At the r²SCAN+D3(BJ) level, the neutral Li_i defect in TeAsI in C2/m (relative to the pure elements, supercell of 36 atoms) (remark: doubtful) shows a formation energy of -1.34 eV.
According to MACE-MPA-0 (machine-learned potential), the (010) face of Cd3SSe2 in Cc (t_film = 19.1 Å) has a surface energy of 0.29 J/m2.
According to LAK, the (11-20) face of Rb2MgFeH6 in P-3m1 (t_film = 11.9 Å) (remark: doubtful: it includes the strain energy of another functional's geometry) has a surface energy of 0.39 J/m2.
According to HISS, the (001) face of Mg4Co in C2/c (t_film = 15.6 Å) has a net magnetic moment of 0.34 μB/atom.
According to LAK, Mg2MnI3Br3 in P1 (remark: doubtful: it includes the strain energy of another functional's geometry) has an energy of mixing from Mg2MnI6 and Mg2MnBr6 in the P-31m structure of 11.27 meV/atom.
According to GGA-PBEsol, CaSn3GeO9 in C2 has a volume of 14.3 Å³/atom.
At the r²SCAN level, ScMnGe in I4/mmm shows a calculated band gap of 0.00 eV.
According to r²SCAN, a neutral Mo vacancy (site 3 of 5) in WMo14Al in P4/mmm (32-atom cell) has a density of states within about 0.4 eV of the Fermi level of 0.679 states/eV per atom.
According to r²SCAN, CaMn4Ge6 in I-42m has a net magnetic moment of 0.75 μB/atom.
At the LDA level, a neutral Cl interstitial in Tl2MnGeCl6 in R-3 (30-atom cell, from the pure elements) (remark: not the ground state; doubtful: it includes the strain energy of another functional's geometry) shows a formation energy of -0.77 eV.
According to SevenNet-0 (machine-learned potential), a neutral Pd-on-Si antisite in BaPdGeSi2 in I4mm (45-atom cell, from the pure elements) has a formation energy of -0.66 eV.
According to HSE06, LaIr2GeSi in I4mm (remark: doubtful: it includes the strain energy of another functional's geometry) has a formation energy of -1.10 eV/atom.
According to r²SCAN, Mg3Ru in I4/mmm has a density of states within about 0.2 eV of the Fermi level of 0.665 states/eV per atom.
At the HSE06 level, the (010) face of CrZrTaC3 in Imm2 (t_film = 6.7 Å) shows a calculated band gap of 0.00 eV.
At the HSE06 level, the neutral La_Sr defect in SrLaCuTe3 in P-1 (36-atom supercell) shows a calculated widest gap near the Fermi level of 0.945 eV and a calculated gap between filled and empty levels of 0.000 eV.
At the MACE-MPA-0 (machine-learned potential) level, BaIrNiZn in R3m shows a formation energy of -0.19 eV/atom.
According to HISS+SOC, the (100) face of In5PAs2Sb2 in Imm2 (t_film = 6.6 Å) has a calculated smallest direct gap of 1.183 eV.
According to HISS, the La_Sr defect (14-fold site) in Sr5Bi3 in P63/mcm (1 in every 20 substituted) (remark: doubtful: a missing or small moment may come from starting with too little spin, or none) has a density of states within about 0.4 eV of the Fermi level of 0.239 states/eV per atom.
According to GGA-PBEsol, the (110) face of LiTaCoAl in F-43m (t_film = 8.3 Å) has a surface energy of 2.34 J/m2.
At the HSE06 level, TiVCrMn in P4mm shows a mean Fermi velocity of 5.083 10⁵ m/s.
At the r²SCAN level, CaAgCu3Ni in Cm shows a transverse speed of sound in a polycrystal of 2.513 km/s and an elastic Debye temperature of 342.4 K.
At the HSE06 level, the (110) face of RuIr8 in I4/mmm (t_film = 11.5 Å) shows a density of states within about 0.2 eV of the Fermi level of 0.773 states/eV per atom.
According to SevenNet-0 (machine-learned potential), Co4Cu in R-3m has a formation energy of 0.03 eV/atom.
According to GGA-PBEsol, the Sr_Y defect in YAgCu in I4mm (1 in every 9 substituted) has a density of states within about 0.4 eV of the Fermi level of 0.417 states/eV per atom.